Simulation summary

PBEsol gives Ti$_{2}$CoCu [P4mm, no. 99] a density of states within about 0.2 eV of the Fermi energy of 1.052 states/eV per atom, an average Fermi velocity of 2.056 10⁵ m/s, an electron spin polarization in an energy window around E$_{F}$ of -23.57 %, an isotropic shear modulus μ (Hill approximation) of 56.51 GPa, a Hill-averaged Young's modulus of 150.8 GPa and a stiffness matrix element C11 of 192.4 GPa.

HSEsol gives Sr$_{3}$Al$_{2}$SnO$_{9}$ [P-3m1, no. 164] a density of states within about 0.4 eV of the Fermi energy of 0.425 states/eV per atom.

HSE06 predicts that the (110) surface of BNbO4 [F-43m] (13.4 Å film) has a surface formation energy of 1.83 J/m2.

r2SCAN+D3(BJ) predicts that Sn$_{3}$Ge$_{2}$S$_{5}$Se$_{5}$ [P1, no. 1] has an a of 3.656 Å, a length of lattice vector b of 8.783 Å and a c-axis lattice parameter of 11.36 Å.

SevenNet-0 (machine-learned potential) gives BaSrSbI [R3m] a stiffness matrix element C44 of 12.21 GPa, an isotropic Poisson ratio (VRH) of 0.314, a longitudinal wave velocity of the polycrystalline aggregate of 3.259 km/s, a transverse sound velocity v$_{t}$ of the polycrystalline aggregate of 1.697 km/s and an elastic Debye temperature θ$_{D}$ of 160.8 K.

HISS gives the (001) surface of LaZnAl [Pnma] (11.2 Å film) a theoretical electronic band gap of 0.00 eV.

PBEsol gives Hf$_{2}$CrN$_{3}$ [Immm, no. 71] a longitudinal wave velocity of the polycrystalline aggregate of 6.257 km/s, a transverse sound velocity v$_{t}$ of the polycrystalline aggregate of 3.552 km/s and an elastic Debye temperature θ$_{D}$ of 535.3 K.

PBEsol predicts that neutral interstitial H (H$_\text{i}$) in CaFeTeO$_{6}$ [P312, no. 149] (27-atom supercell, elemental reference states) (remark: doubtful) has a formation energy of 2.28 eV.

vdW-DF2 gives a film, in (11-20) orientation, of LaRhGe (roughly 8 angstroms thick, using the ordered phase's crystallographic axes, outermost germanium atoms replaced by lead) a density of states within about 0.2 eV of the Fermi energy of 0.805 states/eV per atom.

HISS gives the Ca$_{3}$In$_{3}$Sn$_{2}$ (010) surface [Cmcm, no. 63] (11.6 Å thick film) a density of states within about 0.2 eV of the Fermi energy of 0.317 states/eV per atom.

PBEsol gives the (110) surface of Mn2AlSi [P4/mmm] (8.1 Å film) a net spin moment of 0.91 μ_B/atom.

r2SCAN predicts that RbSnCl$_{2}$I [P2$_{1}$/m, no. 11] has a shortest interatomic contact of 2.489 Å.

r2SCAN gives Y$_{3}$Ta$_{6}$ON$_{11}$ [Amm2, no. 38] (dopants on nearby sites) a d$_{min}$(O–O) of 2.792 Å.

r2SCAN gives an Y-for-Zr substitution (YZr) in ZrNi$_{2}$Si$_{2}$ [I4/mmm, no. 139] (1 of 5 replaced) an a of 3.791 Å, a c-axis lattice parameter of 9.596 Å, an average nearest-neighbor distance at the 16-coordinate dopant site of 3.004 Å and a volume change per atom of 1.692 %.

LDA predicts that a two-dimensional crystal of Bi$_{2}$Se$_{2}$Te [R3m, no. 160] (3-layer) (remark: doubtful) has an electron affinity (EA) of 4.59 eV.

LDA gives MnIr$_{2}$Al$_{4}$ [R-3m, no. 166] a density of states within about 0.2 eV of the Fermi energy of 0.354 states/eV per atom, an electron spin polarization in an energy window around E$_{F}$ of -23.30 % and a largest on-site spin moment of 2.941 μB.